## lithium-doped Cu2O with a dopant concentration of 10^15 cm⁻³, grown at 600 °C and anion share 1
VASP (PBEsol with hybrid band edges) results
acceptor level: 0.145 eV
log10 of the compensating charge per cm³: 18.15
log10 of the solubility per cm³: 20.27
supersaturation: -0.914 eV

## aluminum-doped GeO2 with a dopant concentration of 10^15 cm⁻³, annealed at 1300 °C after growth at 1300 °C, an anion share of 1 and a hydrogen partial pressure of 10^0 bar
HSE (33% exact exchange) with charged-cell correction results
remark: hydrogen from H2 or its compound with the anion, whichever gives it the lower chemical potential
acceptor level: 0.692 eV

## Ga-doped Ge (10^20.1 cm⁻³) grown at 650 °C
HSE (25% exact exchange in Si, 33% in Ge) results
acceptor level: 0.00983 eV

## cubic BN crystal with 10^18.6 beryllium atoms per cubic centimeter, grown at 1700 °C and anion share 1 in a hydrogen ambient of 10^−0.5 bar and subsequently heat-treated at 700 °C
HSE06 (33% exact exchange in cubic BN) with charge corrections results
remark: hydrogen from H2 or its compound with the anion, whichever gives it the lower chemical potential
acceptor level: 0.251 eV